Calculations on an In atom (bonded to 6 O; 2.89 Å from the defect) at interstitial H (charge +1; as a hydroxyl; nearest metals In at 2.8 Å, In at 2.9 Å, In at 2.9 Å, In at 3.0 Å and In at 3.0 Å) in amorphous In-Ga-Zn-O (In:Ga:Zn = 10:1:1) with r2SCAN (remark: such values missed their lab check, which had only other elements; a learned potential made the glass; includes a lasting rearrangement of the glass) yield a quadrupole coupling C_Q of ¹¹⁵In of 132 MHz and a field-gradient asymmetry η of 0.86.

Calculations on an In atom (with a share of the trapped electrons; neighbours O at 2.09, 2.13, 2.16 and 2.63 Å; nearest metal Zn at 2.65 Å; 3.57 Å from the defect) at interstitial H (charge -1; as a hydroxyl; nearest metals Zn at 2.3 Å, Zn at 2.4 Å, Zn at 2.5 Å, Zn at 2.5 Å and Zn at 2.5 Å) in a-In-Zn-O (cation ratio In:Zn = 1:3) with LAK on r²SCAN geometries (remark: such values missed their lab check, which had only other elements; a learned potential made the glass; it may ionize in a larger cell; metals trap two of the electrons, and in HSE06 such forms are almost never as stable as charge +1) yield a quadrupole coupling C_Q of ¹¹⁵In of -167 MHz and a field-gradient asymmetry η of 0.66.

With LAK on r²SCAN geometries, we obtain for an In atom (neighbours O at 2.13, 2.17, 2.19, 2.20 and 2.37 Å; H at 1.91 Å; nearest metal Zn at 2.75 Å; 1.91 Å from the defect) at interstitial H (charge -1; as H on metal; nearest metals In at 1.9 Å, In at 1.9 Å, In at 3.2 Å, In at 3.2 Å and In at 3.5 Å) in a-In-Zn-O (cation ratio In:Zn = 5:1) (remark: such values missed their lab check, which had only other elements; a learned potential made the glass; usually not the lowest form at this charge; includes a lasting rearrangement of the glass) a quadrupole coupling C_Q of ¹¹⁵In of 192 MHz and a field-gradient asymmetry η of 0.69.

Calculations on an In atom (bonded to 6 O; 3.75 Å from the defect) at an O vacancy with one H 2.2 Å away (charge -1; as H on metal; the missing O was bonded to 4 In; the metals nearest to the vacant site are In at 1.8 Å, In at 2.0 Å, In at 2.4 Å, In at 2.6 Å and In at 3.7 Å) in amorphous In-Ga-Zn oxide (In:Ga:Zn = 3:1:1) with LAK on r²SCAN geometries (remark: such values missed their lab check, which had only other elements; a learned potential made the glass; it may ionize in a larger cell; metals trap two of the electrons, and in HSE06 such forms are almost never as stable as charge +1) yield a quadrupole coupling C_Q of ¹¹⁵In of 234 MHz.

With LAK on r²SCAN geometries, we obtain for an In atom (bonded to 6 O at 2.10 to 2.32 Å) in amorphous In-Ga oxide (In:Ga = 3:1) (defect-free, quenched sample 8) (remark: such values missed their lab check, which had only other elements; a learned potential made the glass) a quadrupole coupling C_Q of ¹¹⁵In of 181 MHz.

Calculations on an In atom (bonded to 5 O at 2.08 to 2.24 Å) in amorphous In-Zn oxide (In:Zn = 2:1) (defect-free, quenched sample 4) with LAK on r²SCAN geometries (remark: such values missed their lab check, which had only other elements; a learned potential made the glass) yield a quadrupole coupling C_Q of ¹¹⁵In of 321 MHz.

Calculations on an In atom (bonded to 5 O; 3.23 Å from the defect) at an O vacancy with one H 2.9 Å away (charge -1; as H on metal; the missing O was bonded to 3 In and 1 Zn; the metals nearest to the vacant site are In at 1.9 Å, In at 2.1 Å, Zn at 2.2 Å, In at 2.2 Å and In at 3.6 Å) in amorphous In-Ga-Zn-O (In:Ga:Zn = 4:1:1) with HSE06 on r²SCAN geometries (remark: such values missed their lab check, which had only other elements; a learned potential made the glass; it may ionize in a larger cell; metals trap two of the electrons, and in HSE06 such forms are almost never as stable as charge +1; the sign means little, as η is near 1) yield a quadrupole coupling C_Q of ¹¹⁵In of 286 MHz.

With r2SCAN, we obtain for an In atom (neighbours O at 2.08, 2.10, 2.20 and 2.25 Å; H at 1.79 Å; nearest metal In at 3.17 Å; 1.79 Å from the defect) at interstitial H (charge -1; as H on metal; nearest metals In at 1.8 Å, In at 2.3 Å, Ga at 2.5 Å, In at 3.2 Å and Ga at 3.5 Å) in amorphous In-Ga oxide (In:Ga = 2:1) (remark: such values missed their lab check, which had only other elements; a learned potential made the glass; usually not the lowest form at this charge) a quadrupole coupling C_Q of ¹¹⁵In of 224 MHz and a field-gradient asymmetry η of 0.62.

With r2SCAN, we obtain for an In atom (bonded to 5 O; 3.89 Å from the defect) at an O vacancy (charge +2; the missing O was bonded to 1 In and 2 Ga; nearest metals Ga at 2.0 Å, In at 2.6 Å, Zn at 2.8 Å, Ga at 2.8 Å and Ga at 3.2 Å) in InGaZnO4 (amorphous, low density, 5.24 g/cm³) (remark: such values missed their lab check, which had only other elements; a learned potential made the glass; includes a lasting rearrangement of the glass) a quadrupole coupling C_Q of ¹¹⁵In of 239 MHz and a field-gradient asymmetry η of 0.69.

With HSE06 on r²SCAN geometries, we obtain for an In atom (bonded to 5 O; 3.63 Å from the defect) at interstitial H (charge +1; as a hydroxyl; nearest metals Ga at 2.5 Å, In at 2.6 Å, Ga at 2.6 Å, In at 2.7 Å and In at 2.8 Å) in amorphous In-Ga-Zn-O (In:Ga:Zn = 3:2:1) (remark: such values missed their lab check, which had only other elements; a learned potential made the glass) a quadrupole coupling C_Q of ¹¹⁵In of 315 MHz.

With HSE06 on r²SCAN geometries, we obtain for an In atom (bonded to 6 O; 2.83 Å from the defect) at interstitial H (charge +1; as a hydroxyl; nearest metals In at 2.5 Å, In at 2.6 Å, In at 2.7 Å, In at 2.8 Å and In at 2.9 Å) in non-crystalline In2O3 (remark: such values missed their lab check, which had only other elements; a learned potential made the glass) a quadrupole coupling C_Q of ¹¹⁵In of 144 MHz.

Calculations on an In atom (bonded to 6 O at 2.14 to 2.28 Å) in amorphous In-Zn oxide (In:Zn = 1:1) (defect-free, quenched sample 7) with r²SCAN with semicore states (remark: such values missed their lab check, which had only other elements; a learned potential made the glass) yield a quadrupole coupling C_Q of ¹¹⁵In of 129 MHz.